Task: estimate the PBEsol result for Sn2In2Te5 (space group Cm).
Answer: calculated bandgap energy 0.00 eV

Task: estimate the LDA result for CaMg2H6 (space group P4/mmm) (+2.4% biaxial strain in the (110) plane).
Answer: calculated bandgap energy 1.96 eV

Task: estimate the HISS result for cubic Ir1 V1 (space group Pm$\bar{3}$m).
Answer: calculated bandgap energy 0.00 eV

Task: estimate the CAM-B3LYP result for rhombohedral Al1 P1 S1 Zn1 (space group R3m).
Answer: calculated bandgap energy 5.92 eV